Simulation summary

At the RPBE level, a substitutional P dopant in face-centered cubic Au (remark: the same calculation in PBEsol missed its lab check) shows a defect relaxation volume of 1.0 Å^3, a biaxial strain coefficient of the formation energy, (111) plane, tensile strain positive of -4 meV/%, a strain derivative of the defect formation energy for uniaxial stress along [100] (tensile strain positive), minimum over defect orientations of -3 meV/% and a strain sensitivity of the defect formation energy under [100] uniaxial tensile stress, signed maximum over orientations of 1 meV/%. According to ωB97M-V//ωB97X-D3(BJ), the homogeneous gas-phase protolytic reaction between TaBr₄I and HI producing TaBr₃I₂ and HBr has an Eckart transmission coefficient for the highest-energy transition state at 100 °C of 1.2, an Eckart transmission coefficient for the highest-energy transition state at 200 °C of 1.1, an Eckart transmission coefficient for the highest-energy transition state at 300 °C of 1.1 and an Eckart transmission coefficient for the highest-energy transition state at 400 °C of 1.1. At the LAK on r²SCAN geometries level, an In atom (bonded to 6 O; 3.52 Å from the defect) at interstitial H (charge +1; as a hydroxyl; nearest metals Ga at 2.5 Å, Ga at 2.5 Å, Ga at 3.3 Å, Zn at 3.4 Å and Ga at 3.5 Å) in amorphous In-Ga-Zn-O (In:Ga:Zn = 1:3:2) (remark: such values missed their lab check, which had only other elements; a learned potential made the glass) shows a ¹¹⁵In quadrupolar coupling constant C_Q of 374 MHz. According to r2SCAN meta-GGA, an In atom (bonded to 5 O and 1 H; to 5 O without the defect; 2.03 Å from the defect) at interstitial H (charge -1; as H on metal; nearest metals Zn at 1.6 Å, In at 2.0 Å, Zn at 2.4 Å, Zn at 2.6 Å and Zn at 3.2 Å) in amorphous In-Ga-Zn-O (In:Ga:Zn = 5:1:6) (remark: such values missed their lab check, which had only other elements; a learned potential made the glass; usually not the lowest form at this charge; includes a lasting rearrangement of the glass) has a ¹¹⁵In quadrupolar coupling constant C_Q of 254 MHz and a quadrupole asymmetry parameter η of 0.10.